First-principles data

Mg6Si2SO [C2/m, #12] was studied in MACE-MPA-0 (machine-learned potential) (remark: doubtful: the cell and its end members may not have kept one structure), where its energy of mixing from Mg3SiO and Mg3SiS in the Imma structure equals 43.72 meV/atom.